Calculated properties

| Formula | Symmetry | Case | Theory | Computed widest DOS gap near the Fermi level EF [eV] | Computed E_LUMO − E_HOMO [eV] |
|---|---|---|---|---|---|
| In5Ga2AlN8 | P3m1 | cadmium replacing indium (Cd_In) (site 1 of 5), substitution level 1/20 | MS0 | 0.300 | 0.000 |